{"compound": "NbAu intermetallic", "space_group": "Cmme", "method": "r2SCAN", "plasma frequency [eV]": 6.17, "rms Fermi velocity [×10⁵ m/s]": 6.32, "resistivity times mean free path [×10⁻¹⁶ Ω m²]": 8.88, "lowest plasma frequency [eV]": 5.09, "highest plasma frequency [eV]": 6.92, "resistivity times mean free path along best axis [×10⁻¹⁶ Ω m²]": 6.45}
{"compound": "Zr2Pd2Ga3 intermetallic", "space_group": "C2/m", "method": "r2SCAN", "plasma frequency [eV]": 3.33, "rms Fermi velocity [×10⁵ m/s]": 4.33, "resistivity times mean free path [×10⁻¹⁶ Ω m²]": 20.5, "lowest plasma frequency [eV]": 2.65, "highest plasma frequency [eV]": 3.95, "resistivity times mean free path along best axis [×10⁻¹⁶ Ω m²]": 15.0}
{"compound": "La3O2N", "space_group": "Fddd", "method": "r2SCAN", "plasma frequency [eV]": 4.92, "rms Fermi velocity [×10⁵ m/s]": 6.89, "resistivity times mean free path [×10⁻¹⁶ Ω m²]": 14.8, "lowest plasma frequency [eV]": 4.89, "highest plasma frequency [eV]": 4.95, "resistivity times mean free path along best axis [×10⁻¹⁶ Ω m²]": 14.5}
{"compound": "Ca3Cu2Zn3", "space_group": "Cmcm", "method": "r2SCAN", "plasma frequency [eV]": 3.69, "rms Fermi velocity [×10⁵ m/s]": 4.12, "resistivity times mean free path [×10⁻¹⁶ Ω m²]": 16.6, "lowest plasma frequency [eV]": 2.41, "highest plasma frequency [eV]": 4.30, "resistivity times mean free path along best axis [×10⁻¹⁶ Ω m²]": 12.4}